We ran r²SCAN on Fe₂VSe₄ (space group Cm) and found that its average atomic basin volume of iron from Bader analysis is 11.1 Å^3, its average atomic basin volume of vanadium from Bader analysis is 10.6 Å^3 and its average atomic basin volume of selenium from Bader analysis is 25.5 Å^3. We ran r2SCAN+rVV10 shifted to the HSE06 gap on RbKIn2Cl4 (space group P2/m) and found that its n(0) is 1.86, its high-frequency dielectric constant ε∞ is 3.46, its refractive index at 589 nm is 1.93, its birefringence in the long-wavelength limit is 0.002, its birefringence value (Δn) at λ = 589 nm is 0.001 and its Abbe coefficient is 17. We ran r2SCAN+rVV10 shifted to the HSE06 gap on C₁₆H₂₈N₂O₁₆S₂ (space group P-1) and found that its principal refractive index at 589 nm (15° from b) is 1.53, its principal refractive index at 589 nm (19° from a) is 1.77 and its principal index of refraction at λ = 589 nm with vibration direction 12° from c is 1.84. We ran r²SCAN on Hf₃Co₄As₄ (space group Pm) and found that its plasma frequency is 1.30 eV, its Fermi-surface rms average of vF is 1.65 ×10⁵ m/s, its ρ0 × λ is 57.0 ×10⁻¹⁶ Ω m², its minimum plasma frequency is 1.06 eV, its largest intraband plasma frequency is 1.50 eV and its ρλ along the most favorable axis is 48.3 ×10⁻¹⁶ Ω m². We ran HSE on FeAlO₃ (space group R-3) and found that its theoretical minimum direct band gap is 3.53 eV. When Cs₂Pu₃Se₆ (space group C2/m) is calculated with r2SCAN+rVV10, the E_form is -1.77 eV/atom. We ran r²SCAN on K₂CuH₂F₈ (space group P2₁/c) and found that its E_form is -2.05 eV/atom. When CoNiCu (space group P3m1) is calculated with r²SCAN, the average atomic basin volume of cobalt from Bader analysis is 10.8 Å^3, the average atomic basin volume of nickel from Bader analysis is 11.0 Å^3 and the average atomic basin volume of copper from Bader analysis is 11.0 Å^3. When Li2(OH)I (space group Pnma) is calculated with r2SCAN shifted to the HSE06 gap, the refractive index along the a axis at 589 nm is 1.69, the refractive index for 589 nm light polarised parallel to the b-axis is 1.69 and the refractive index nc at 589 nm is 1.74. When CuMnNpS₄ (space group Imma) is calculated with r²SCAN, the magnetic moment on the copper atom is -0.10 Bohr magnetons, the magnetic moment on the manganese atom is 3.88 Bohr magnetons and the magnetic moment on the neptunium atom is 2.93 Bohr magnetons. We ran r²SCAN on La₂Mg₃Co₂ (space group C2/m) and found that its plasma frequency is 2.06 eV, its Fermi-surface rms average of vF is 2.70 ×10⁵ m/s, its ρ0 × λ is 34.3 ×10⁻¹⁶ Ω m², its minimum plasma frequency is 1.82 eV, its largest intraband plasma frequency is 2.18 eV and its ρλ along the most favorable axis is 30.2 ×10⁻¹⁶ Ω m². When GdTa₇O₁₉ (space group P-6c2) is calculated with r²SCAN, the average atomic basin volume of gadolinium from Bader analysis is 15.4 Å^3, the average atomic basin volume of tantalum from Bader analysis is 8.9 Å^3 and the average atomic basin volume of oxygen from Bader analysis is 13.2 Å^3.